AuIn3As2Te2 (P-4m2), face: (0 0 1) | r²SCAN+rVV10 | Wulff-averaged surface energy 0.28 J/m² | percentage area of the main crystallographic form in the equilibrium habit 62 % | flatness of the crystal's equilibrium form 3.64 | elongation of the Wulff shape 1 | Wulff shape sphericity Ψ 0.69 | formation energy of a 5-nanometer particle -0.200 eV per atom
rhombohedral B1 Ba3 C25 F5 La1 (#146) | r2SCAN | elongation of the Wulff shape 1 | flatness of the crystal's equilibrium form 8.44 | percentage area of the main crystallographic form in the equilibrium habit 74 % | Wulff-averaged surface energy 0.60 J/m² | Wulff shape sphericity Ψ 0.49
orthorhombic O12 Pb2 Pd1 Sn3 (#65) | r²SCAN+rVV10 | crystal density 7.97 g/cm^3 | E$_{hull}$ (compound itself excluded from the hull) 32 meV per atom | E$_{coh}$ 4.44 eV per atom
O3-NaTiO$_{2}$ | LDA | crystal density 4.30 g/cm^3 | E$_{hull}$ (compound itself excluded from the hull) -11 meV per atom | total density of states (TDOS) at E$_{F}$ 0.43 per eV per atom
Cu23Au7Tl2 (I4/mmm) | r2SCAN | volume per atom 14.1 Å³ per atom
Ba4Ti2O7(O2) (P4/nmm) | r²SCAN+rVV10 | theoretical band gap 2.33 eV
triclinic Al3 Cu1 O6 (#2), neutral V$_{O}$ | r2SCAN | vacancy-induced Δμ$_{tot}$ 2 μ_B
orthorhombic Ge11 Ti21 (#38) | r2SCAN | incompressibility 134 GPa
orthorhombic GaOBr (gallium oxybromide) (#29), N$_{O}$ | r²SCAN+rVV10, against HSE06's band edges | depth of the impurity acceptor level above the top of the valence band 1.05 eV | energy separation between the deepest defect level and the nearest band edge 1.05 eV
ScNiBC (P4/nmm), (001) surface | learned potential, on a structure that it relaxed and DFT didn't | ΔE_H* (MLFF energy and relaxation, not DFT-relaxed) -0.52 eV | MLIP adsorption energy of CO at the MLIP-relaxed geometry, without DFT relaxation -1.01 eV | machine-learning force field (MLFF) ΔE$_{ads}$(H) − ΔE$_{ads}$(CO) after MLFF relaxation with no DFT refinement 0.49 eV
cubic Li$_{2}$WO$_{4}$ (lithium tungsten oxide) (#227) | HSE06 | theoretical smallest direct gap 6.39 eV | theoretical fundamental gap including spin–orbit effects 6.35 eV [expt.: Li2WO4 (R-3): optical gap 3.5 eV (indirect-transition Tauc fit, Kubelka-Munk Tauc plot)]
cubic calcium metasilicate perovskite (#221) | r2SCAN | theoretical band gap 4.89 eV
CdS (P63/mmc) | r²SCAN+rVV10 | magnetization M 0.00 μB/atom
cubic F10 Rb1 Y3 (#225) | r²SCAN+rVV10 | shear modulus 48 GPa | Young's modulus (Y) 124 GPa
orthorhombic Co2 Ge3 Ni1 (#62) | r2SCAN | magnetization M 0.00 μB/atom
trigonal B16 N16 O6 Ti3 (#147) | HSE06 | theoretical band gap 1.88 eV
rhombohedral Ba1 Mo2 O8 Rb2 (#166) | r²SCAN+rVV10 | shear modulus 17 GPa | Young's modulus (Y) 46 GPa
tetragonal Ga2 Ni1 Rh1 Th1(112) slab (#129) | RPBE | RPBE-calculated carbon adsorption energy ΔE_C* 2.75 eV
tetragonal Sc$_{2}$Ge$_{2}$O$_{7}$ (scandium pyrogermanate) (#122) | r2SCAN | volume per atom 10.1 Å³ per atom
orthorhombic Ag1 Cs1 Se4 Y2 (#63) | r²SCAN+rVV10 | E$_{f}$ -1.71 eV per atom
trigonal Mn1 Ni3 Sn2(10-13) slab (#164) | r2SCAN | electron work function 4.49 eV
tetragonal Al1 In1 Mg1 Te4 (#82) | r²SCAN+rVV10 | crystal density 4.79 g/cm^3 | E$_{hull}$ (compound itself excluded from the hull) -2 meV per atom | E$_{coh}$ 3.25 eV per atom
monoclinic BeP$_{2}$ (beryllium diphosphide) (#15) | HSE06 | theoretical smallest direct gap 1.64 eV
rhombohedral Ag2 Ca4 Na1 Te6 (#166) | r2SCAN | E$_{f}$ -1.28 eV per atom
Fe2GaB2 (Pmmn) | r2SCAN | magnetization M 0.69 μB/atom
YCuMg3S5 (Pnnm) | r2SCAN | volume per atom 18.2 Å³ per atom
trigonal N1 O2 Zr6(10-10) slab (#162) | r2SCAN | surface formation energy 1.80 J/m²
tetragonal Ba2 Cs1 O10 Ta3 (#123) | r²SCAN+rVV10 | Wulff-averaged surface energy 0.72 J/m² | percentage area of the main crystallographic form in the equilibrium habit 59 % | flatness of the crystal's equilibrium form 2.79 | elongation of the Wulff shape 1 | Wulff shape sphericity Ψ 0.76 | formation energy of a 5-nanometer particle -3.118 eV per atom
orthorhombic O12 Rh2 W3 (#35) | r2SCAN | volume per atom 11.5 Å³ per atom
orthorhombic Br1 Ge1 P1 (#58) | r2SCAN | E$_{f}$ -0.28 eV per atom
orthorhombic MnUO$_{4}$ (manganese uranate) (#60) | r2SCAN | incompressibility 160 GPa
tetragonal Mn3 Pb1 Pd6 (#123) | r2SCAN | E$_{f}$ -0.45 eV per atom